{"formula": "gas-phase reaction [Al(SMe)3]2 → 2 Al(SMe)3", "xc": "a collision-limit estimate on r²SCAN-D4//PBE0-D3(BJ)", "remark": "not checked against measurements", "upper-bound log10 k(p→∞) at 200 °C, with k in s⁻¹": 1.4, "upper-bound log10 k(p→∞) at 300 °C, with k in s⁻¹": 4.5, "upper-bound log10 k(p→∞) at 400 °C, with k in s⁻¹": 6.7}
{"formula": "the gas-phase reaction Sc(SMe)3 → Sc(SMe)2 + SMe", "xc": "a collision-limit estimate on r²SCAN-D4//PBE0-D3(BJ)", "remark": "not checked against measurements", "upper-bound log10 k(p→∞) at 200 °C, with k in s⁻¹": -21.7, "upper-bound log10 k(p→∞) at 300 °C, with k in s⁻¹": -14.7, "upper-bound log10 k(p→∞) at 400 °C, with k in s⁻¹": -9.7}
{"formula": "gas-phase reaction YCp2H → YCp2 + H", "xc": "a collision-limit estimate on CCSD(T)//PBE0-D3(BJ)", "remark": "not checked against measurements; the program warned about an electronic state", "upper-bound log10 k(p→∞) at 200 °C, with k in s⁻¹": -18.6, "upper-bound log10 k(p→∞) at 300 °C, with k in s⁻¹": -12.6, "upper-bound log10 k(p→∞) at 400 °C, with k in s⁻¹": -8.3}
{"formula": "the gas-phase reaction MoCl5(NCMe) → MoCl5 + MeCN", "case": "NCMe: acetonitrile", "xc": "a collision-limit estimate on ωB97M-V//PBE0-D3(BJ)", "remark": "not checked against measurements; at the collision or kT/h limit", "upper-bound log10 k(p→∞) at 400 °C, with k in s⁻¹": 13.1}